Within DFT (PBE), the trigonal SrCdAlSi2(11-20) surface in P3m1 (t_film = 4.3 Å) is found to have a mean distance to the nearest neighbour of 2.650 Å, a distance between the film's outermost nuclei of 2.556 Å and a shortest distance between two atoms of 2.480 Å.